Within r2SCAN+rVV10 with HSE06 band edges, Ag on Ba's site in BaAgScSe3 (P21/m) (in the growth that favours it most) is found to have a charge-state 0 formation energy (EF at the VB maximum) of 1.15 eV and a charge-state -1 formation energy (EF at the VB maximum) of 1.18 eV. Within r2SCAN with HSE06 band edges, O vacancy in CaTe2O5 (P21/c) (site 4e at 0.48 0.61 0.09, in the growth that favours it most) (remark: further charges may be stable) is found to have a charge-state +2 formation energy (EF at the VB maximum) of -3.40 eV, a charge-state +1 formation energy (EF at the VB maximum) of -0.85 eV and a charge-state 0 formation energy (EF at the VB maximum) of 1.21 eV. Within r2SCAN with HSE06 band edges, a Ni dopant on a Sc site in AgScSe2 (#164) (growth conditions most conducive to defect formation) is found to have a charge-state -1 formation energy (EF at the VB maximum) of 1.22 eV, a charge-state -2 formation energy (EF at the VB maximum) of 2.75 eV and a charge-state -3 formation energy (EF at the VB maximum) of 4.09 eV. Within r2SCAN+rVV10 with HSE06 band edges, Sc on Sb's site in ScSbSe3 (P21/m) (in the growth that favours it most) is found to have a charge-state 0 formation energy (EF at the VB maximum) of 0.23 eV. Within r2SCAN with HSE06 band edges, the Se self-interstitial in zinc-blende ZnSe (growth conditions most conducive to defect formation) is found to have a charge-state +2 formation energy (EF at the VB maximum) of 2.17 eV, a charge-state +1 formation energy (EF at the VB maximum) of 2.00 eV and a charge-state 0 formation energy (EF at the VB maximum) of 2.48 eV. Nd on Ba's site in Ba2AsSe3Br (Pnma) (site 4c at 0.16 0.25 0.69, in the growth that favours it most) was studied in r2SCAN+rVV10 with HSE06 band edges (remark: further charges may be stable), where its charge-state +1 formation energy (EF at the VB maximum) equals -0.33 eV and its charge-state -1 formation energy (EF at the VB maximum) equals 3.54 eV. A Cs monovacancy in CsTa3O6(SeO3)2 (#164) (growth conditions most conducive to defect formation) was studied in r2SCAN with HSE06 band edges (remark: further charges may be stable), where its charge-state -1 formation energy (EF at the VB maximum) equals 3.12 eV. N on O's site in Ba3In2O6 (I4/mmm) (site 8g at 0 0.5 0.08, in the growth that favours it most) was studied in r2SCAN with HSE06 band edges, where its charge-state +1 formation energy (EF at the VB maximum) equals 1.95 eV, its charge-state 0 formation energy (EF at the VB maximum) equals 2.55 eV and its charge-state -1 formation energy (EF at the VB maximum) equals 4.49 eV. Within r2SCAN with HSE06 band edges, an Al dopant on a Ti site in Sm2Ti2O5S2 (#139) (growth conditions most conducive to defect formation) is found to have a charge-state 0 formation energy (EF at the VB maximum) of 1.41 eV and a charge-state -1 formation energy (EF at the VB maximum) of 1.41 eV. Within r2SCAN+rVV10 with HSE06 band edges, an O dopant on a S site in NbS3 (niobium trisulfide) (#14) (4e site, x = 0.38, y = 0.16, z = 0.59, in the growth limit that most favours the defect) is found to have a charge-state +1 formation energy (EF at the VB maximum) of 0.91 eV, a charge-state 0 formation energy (EF at the VB maximum) of 1.36 eV, a charge-state -1 formation energy (EF at the VB maximum) of 2.28 eV and a charge-state -2 formation energy (EF at the VB maximum) of 3.50 eV. Within r2SCAN with HSE06 band edges, a Rb monovacancy in RbTmP4O12 (#14) (growth conditions most conducive to defect formation) (remark: further charges may be stable) is found to have a charge-state 0 formation energy (EF at the VB maximum) of 1.25 eV and a charge-state -1 formation energy (EF at the VB maximum) of 2.99 eV. Within r2SCAN with HSE06 band edges, an Y dopant on a Sr site in orthorhombic distrontium silicide (growth environment most conducive to this defect, lattice site 4c (0.15, 0.25, 0.58)) (remark: further charges may be stable) is found to have a charge-state +1 formation energy (EF at the VB maximum) of -0.53 eV and a charge-state 0 formation energy (EF at the VB maximum) of 0.28 eV. Within r2SCAN with HSE06 band edges, a Se monovacancy in Cu2HfSe3 (#12) (4i site at (0.42, 0, 0.65), under the growth conditions most favorable for the defect) is found to have a charge-state +2 formation energy (EF at the VB maximum) of 1.55 eV, a charge-state +1 formation energy (EF at the VB maximum) of 2.50 eV, a charge-state 0 formation energy (EF at the VB maximum) of 2.58 eV and a charge-state -1 formation energy (EF at the VB maximum) of 4.15 eV. An Al dopant on a Mg site in Mg2TiO4 (magnesium orthotitanate) (#91) (4a site, fractional coordinates 0, 0.25, 0, growth limit where the defect forms most readily) was studied in r2SCAN with HSE06 band edges (remark: further charges may be stable), where its charge-state +1 formation energy (EF at the VB maximum) equals -4.00 eV and its charge-state 0 formation energy (EF at the VB maximum) equals 0.01 eV. An O monovacancy in rock-salt magnesium oxide (growth conditions most conducive to defect formation) was studied in r2SCAN with HSE06 band edges (remark: further charges may be stable), where its charge-state +2 formation energy (EF at the VB maximum) equals -5.07 eV, its charge-state +1 formation energy (EF at the VB maximum) equals -2.49 eV and its charge-state 0 formation energy (EF at the VB maximum) equals 1.43 eV. Interstitial Li in orthorhombic dicalcium stannide (growth conditions most conducive to defect formation) was studied in r2SCAN with HSE06 band edges, where its charge-state +1 formation energy (EF at the VB maximum) equals 0.51 eV and its charge-state 0 formation energy (EF at the VB maximum) equals 0.90 eV. Within r2SCAN with HSE06 band edges, interstitial Mo in Y6MoO12 (R-3) (in the growth that favours it most) (remark: further charges may be stable) is found to have a charge-state +6 formation energy (EF at the VB maximum) of -11.77 eV, a charge-state +5 formation energy (EF at the VB maximum) of -10.00 eV, a charge-state +4 formation energy (EF at the VB maximum) of -7.69 eV, a charge-state +3 formation energy (EF at the VB maximum) of -5.19 eV and a charge-state +2 formation energy (EF at the VB maximum) of -1.90 eV. A Eu dopant on a Sm site in SmBO3 (samarium borate) (#2) (2i site at (0.44, 0.22, 0.81), under the growth conditions most favorable for the defect) was studied in r2SCAN with HSE06 band edges, where its charge-state +1 formation energy (EF at the VB maximum) equals 0.14 eV, its charge-state 0 formation energy (EF at the VB maximum) equals 0.03 eV, its charge-state -1 formation energy (EF at the VB maximum) equals 3.98 eV and its charge-state -2 formation energy (EF at the VB maximum) equals 10.59 eV. Within r2SCAN with HSE06 band edges, V vacancy in V2Te2O9 (P21/c) (site 4e at 0.29 0.54 0.26, in the growth that favours it most) is found to have a charge-state -5 formation energy (EF at the VB maximum) of 15.55 eV. As on Se's site in Rb2Pd3Se4 (Fddd) (in the growth that favours it most) was studied in r2SCAN+rVV10 with HSE06 band edges, where its charge-state +1 formation energy (EF at the VB maximum) equals 0.69 eV, its charge-state 0 formation energy (EF at the VB maximum) equals 0.92 eV and its charge-state -1 formation energy (EF at the VB maximum) equals 1.71 eV. Within r2SCAN with HSE06 band edges, a Se dopant on an As site in Ti2RhIrAs2 (#6) (1a site, fractional coordinates 0.37, 0, 0.12, growth limit where the defect forms most readily) (remark: further charges may be stable) is found to have a charge-state +1 formation energy (EF at the VB maximum) of 0.30 eV and a charge-state 0 formation energy (EF at the VB maximum) of 2.02 eV. Within r2SCAN with HSE06 band edges, interstitial S in chalcopyrite AgGaS2 (I-42d) (in the growth that favours it most) is found to have a charge-state +2 formation energy (EF at the VB maximum) of 1.11 eV, a charge-state +1 formation energy (EF at the VB maximum) of 1.06 eV, a charge-state 0 formation energy (EF at the VB maximum) of 1.65 eV, a charge-state -1 formation energy (EF at the VB maximum) of 4.33 eV and a charge-state -2 formation energy (EF at the VB maximum) of 6.27 eV. Within r2SCAN+rVV10 with HSE06 band edges, a N dopant on a Te site in BaYAgTe3 (#63) (growth environment most conducive to this defect, lattice site 4c (0, 0.08, 0.25)) is found to have a charge-state 0 formation energy (EF at the VB maximum) of 2.97 eV and a charge-state -1 formation energy (EF at the VB maximum) of 2.99 eV. Within r2SCAN+rVV10 with HSE06 band edges, Pb on Te's site in rock-salt PbTe (Fm-3m) (in the growth that favours it most) is found to have a charge-state +4 formation energy (EF at the VB maximum) of -0.26 eV, a charge-state +3 formation energy (EF at the VB maximum) of 0.50 eV, a charge-state +2 formation energy (EF at the VB maximum) of 1.06 eV, a charge-state +1 formation energy (EF at the VB maximum) of 1.13 eV, a charge-state -1 formation energy (EF at the VB maximum) of 1.95 eV and a charge-state -2 formation energy (EF at the VB maximum) of 2.43 eV. Within r2SCAN with HSE06 band edges, a Bi monovacancy in Bi5O7(NO3) (pentabismuth heptaoxide nitrate) (#14) (4e (0.3, 0.56, 0.41), μi from equilibrium with the host's decomposition phases) is found to have a charge-state -3 formation energy (EF at the VB maximum) of 7.67 eV. Within r2SCAN+rVV10 with HSE06 band edges, a Te monovacancy in BaCuScTe2Se (#63) (growth conditions most conducive to defect formation) (remark: further charges may be stable) is found to have a charge-state +2 formation energy (EF at the VB maximum) of 1.70 eV and a charge-state 0 formation energy (EF at the VB maximum) of 3.04 eV. Within r2SCAN with HSE06 band edges, a Li monovacancy in Li2PdO2 (#71) (growth conditions most conducive to defect formation) (remark: further charges may be stable) is found to have a charge-state 0 formation energy (EF at the VB maximum) of 1.35 eV and a charge-state -1 formation energy (EF at the VB maximum) of 2.17 eV. Within r2SCAN+rVV10 with HSE06 band edges, a Se monovacancy in C15H15NSe2 (#2) (Wyckoff position 2i (0.29, 0.69, 0.33), chemical potentials set by the decomposition products) is found to have a charge-state 0 formation energy (EF at the VB maximum) of 0.12 eV, a charge-state -1 formation energy (EF at the VB maximum) of 4.42 eV and a charge-state -2 formation energy (EF at the VB maximum) of 8.16 eV. Within r2SCAN with HSE06 band edges, a K dopant on a Ba site in BaGe2O5 (barium digermanate) (#64) (growth conditions most conducive to defect formation) (remark: further charges may be stable) is found to have a charge-state 0 formation energy (EF at the VB maximum) of 1.37 eV and a charge-state -1 formation energy (EF at the VB maximum) of 2.50 eV. Within r2SCAN with HSE06 band edges, Th on the Rb site in Rb2ThF6 (#189) (growth conditions most conducive to defect formation) is found to have a charge-state +3 formation energy (EF at the VB maximum) of -19.05 eV, a charge-state +2 formation energy (EF at the VB maximum) of -11.83 eV, a charge-state 0 formation energy (EF at the VB maximum) of 3.83 eV and a charge-state -1 formation energy (EF at the VB maximum) of 12.07 eV. Within r2SCAN with HSE06 band edges, a C dopant on a P site in SrZnPF (#129) (growth conditions most conducive to defect formation) (remark: further charges may be stable) is found to have a charge-state 0 formation energy (EF at the VB maximum) of 2.88 eV and a charge-state -1 formation energy (EF at the VB maximum) of 3.48 eV. Within r2SCAN+rVV10 with HSE06 band edges, interstitial H in In2Se2S (C2/m) (in the growth that favours it most) (remark: The perfect crystal gains by a distortion that a defect or a carrier set off in another calculation, so it is probably unstable at 0 K, and these numbers are for the undistorted form) is found to have a charge-state +1 formation energy (EF at the VB maximum) of -0.25 eV and a charge-state -1 formation energy (EF at the VB maximum) of 3.13 eV.